Computed values

Q: What does LDA give for the (11-20) facet of millerite (nickel(II) sulfide) (14.1 Å thick)?
A: The E_surf is 1.0 J m-2.